formula, space group, experiment, functional, formation energy from the elements [eV atom⁻¹]
Li4SiO4, Cmcm, Li4SiO4 (P21/m): formation enthalpy -552.5 kcal/mol (298 K), GGA-PBE, -2.4
SnCdK2S4, I-42m, -, HSEsol, -1.0
FeCa3O5, Immm, -, r2SCAN+U, -2.6
NiMgTe, F-43m, -, r²SCAN, -0.5
TlScLi, P-6m2, -, r²SCAN, -0.3
K2HfF6, P4/mnc, -, r2SCAN+rVV10, -3.7
Nb3CsS6, P-62m, -, r2SCAN+rVV10, -1.4
HgLi4S3, C2/m, -, r²SCAN, -1.2